Calculated properties

tetragonal MnPd3Pt4 in I4/mmm / r2SCAN / shear modulus 70.7 GPa / Young's modulus 191 GPa / Poisson ratio 0.35 / density 16 g/cm³ / hydrostatic bulk modulus 212 GPa / universal anisotropy index 0.95
triclinic TiNb3(PO4)6 in P1 / r²SCAN+U / electrons per atom (filled shells, O 2p) 4.9 / band centre from the valence band top (filled shells, O 2p) -5.90 eV
monoclinic K3VO2(SO4)2 in P2_1 / r2SCAN / bulk over shear modulus 1.86 / longitudinal sound speed 4.00 km/s / transverse sound speed 2.24 km/s / mean sound speed 2.49 km/s / Debye temperature 293 K / minimum lattice thermal conductivity 0.74 W/(m K)
V2MnFe in P4/mmm / r2SCAN / resistivity times mean free path along worst axis 13.1 ×10⁻¹⁶ Ω m² / spin polarisation of current 87 %
tetragonal ZrRh4Zn3 in P4/mmm / r2SCAN / unscreened plasma energy of free electrons 4.48 eV / least unscreened plasma energy over polarisations 4.35 eV / lowest plasmon 13.68 eV / sunlight absorbed by an opaque piece 45 % / daylight through a 10 nm film 21 % / width of hyperbolic range 0.00 eV
NiV3O8 in P1 / r²SCAN+U / electron mass (at 3° from a) 2.5 m_e / electron mass (at 14° from the normal to the ac plane) 5.7 m_e / electron mass (at 13° from c) 14 m_e
monoclinic TlAgMnBr4 in P2_1/m / r²SCAN+U+rVV10 shifted to the HSE06 gap / onset of direct absorption at 1 per μm 4.18 eV / calculated onset above band gap 0.32 eV / onset of direct absorption at 10 per μm 4.58 eV / direct absorption at 589 nm 0.00 per μm / efficiency of an ideal solar cell 0.5 μm thick by direct absorption 0.0 %
Y3Ag4SnS8 in R-3m / r2SCAN / field gradient Vzz (Y) 2.64 ×10²¹ V/m² / field gradient's asymmetry (Y) 0.27 / field gradient Vzz (Sn) 0.73 ×10²¹ V/m² / field gradient's asymmetry (Sn) 0.00
tetragonal Sc3Co2Ag in P4/mmm / r2SCAN / volume 17.1 Å³ per atom
monoclinic BaAgInSe3 in P2_1/m / r²SCAN+rVV10 / mean Bader charge (Ag) 0.19 e / mean Bader charge (Ba) 1.45 e / mean Bader charge (In) 1.25 e / mean Bader charge (Se) -0.96 e
tetragonal Rb2TlSbO4 in I-4 / r2SCAN / hole mass (in the ab plane) 4.6 m_e / hole mass (along c) 3.8 m_e
CsKCrO4 in P21/m / r2SCAN / mean electron mass 12.00 electron masses